Computed values

[DFT (r2SCAN)] orthorhombic AgCdInS3 in C222_1, no. 20, (201) surface plane: γ_surf = 0.49 J/m2
[DFT (r2SCAN)] rhombohedral AgAlO4Si in R3c, no. 161 (remark: without LO-TO splitting): highest-frequency Γ mode without LO–TO splitting = 1124 cm⁻¹
[r2SCAN+rVV10] tetragonal GaSb3SnZn in I-42d, no. 122: compression modulus = 52 GPa
[DFT (r2SCAN)] tetragonal AuKSe2 in P4/mbm, no. 127: net magnetic moment μ = 0.00 μB per atom